DFT results

Ru₄CuAl₅ in P4/mmm was studied in r2SCAN, where its density of states within about 0.2 eV of the Fermi level equals 0.538 states/eV per atom.
Within r2SCAN, Ta₄MnSi(101) surface in P4/mcc (5.8 Å thick film) is found to have a density of states within about 0.2 eV of the Fermi level of 1.010 states/eV per atom.
RhCo₄ in I4/mmm was studied in PBEsol, where its density of states within about 0.2 eV of the Fermi level equals 1.327 states/eV per atom, its spin polarisation near the Fermi level equals -39.17 %, its shear modulus (Hill average) equals 113.4 GPa, its Young's modulus (Hill average) equals 293.7 GPa, its elastic constant C11 equals 418.3 GPa and its elastic constant C12 equals 100.2 GPa.
Au₂SnBi(112̄0) surface in P6̄m2 (8.9 Å thick film) was studied in HISS, where its density of states within about 0.2 eV of the Fermi level equals 0.321 states/eV per atom.
Hf₂Zr₃Rh₃(100) surface in Immm (8.5 Å thick film) was studied in r2SCAN, where its density of states within about 0.2 eV of the Fermi level equals 0.736 states/eV per atom.
ScHf₃C₂S₂(112̄0) surface in P3m1 (5.0 Å thick film) was studied in PBEsol, where its density of states within about 0.2 eV of the Fermi level equals 0.746 states/eV per atom.
CaMg₂Rh(010) surface in Pnma (11.7 Å thick film) was studied in PBEsol (remark: doubtful), where its density of states within about 0.2 eV of the Fermi level equals 0.475 states/eV per atom.
Within PBEsol, a film, in (010) orientation, of TiNb₃Ga₂ (roughly 13 angstroms thick, using the ordered phase's crystallographic axes) is found to have a density of states within about 0.2 eV of the Fermi level of 0.996 states/eV per atom.
MgV₂Se₄(010) surface in C2/m (8.5 Å thick film) was studied in r2SCAN, where its density of states within about 0.2 eV of the Fermi level equals 0.366 states/eV per atom.
GaGe₂Bi(110) surface in I4̄2d (6.4 Å thick film) was studied in HSEsol (remark: doubtful), where its density of states within about 0.2 eV of the Fermi level equals 0.218 states/eV per atom.
Nb₅Al₃(101) surface in I4/mcm (6.8 Å thick film) was studied in PBEsol, where its density of states within about 0.2 eV of the Fermi level equals 0.883 states/eV per atom.
perovskite lanthanum titanium trioxide(100) surface in Pnma (8.4 Å thick film) was studied in r2SCAN+D3(BJ)-ATM, where its density of states within about 0.2 eV of the Fermi level equals 0.505 states/eV per atom.